Calculated properties

With optB86b-vdW, we obtain for an antiparallel bilayer of CdBr2 sliding from AbC AcB to AbC BaC stacking (sites lettered from the bottom, anions in capitals) (remark: the same calculation in r2SCAN+rVV10 missed its lab check; sensitive to the choice of valence shells) a width of a shear domain wall (Frenkel-Kontorova model) of 2.80 nm.
Calculations on MoSSe bilayer sliding from AbA BcB to AbA CaC stacking, lower layer Se-Mo-S and upper layer S-Mo-Se from the bottom (layers pressed together at 1 GPa, registry given from bottom to top, anions as capital letters) with r²SCAN+rVV10 (remark: this method missed its lab check) yield a width of a shear domain wall (Frenkel-Kontorova model) of 3.38 nm.
Calculations on an antiparallel bilayer of MgI2 sliding from AbC AcB to AbC BaC stacking (sites lettered from the bottom, anions in capitals) with LDA (remark: the same calculation in r2SCAN+rVV10 missed its lab check) yield a width of a shear domain wall (Frenkel-Kontorova model) of 3.27 nm.